When Al(acac)(CH3)2 adsorbed on Al/Ru-terminated RuAl(110) (acac: acetylacetonate) is calculated with rev-vdW-DF2, the maximum C-C bond length within the adsorbate is 1.51 angstrom, the r(C–O) within the adsorbate is 1.41 angstrom and the r(Al–O) within the adsorbate is 1.87 angstrom.